Simulation summary

AlIn3 (space group Pm-3m) by SevenNet-0 (machine-learned potential) (remark: doubtful: the cell and its end members may not have kept one structure) → enthalpy of mixing ΔH_mix with respect to pure Fm-3m aluminum and Fm-3m indium 124.3 meV atom⁻¹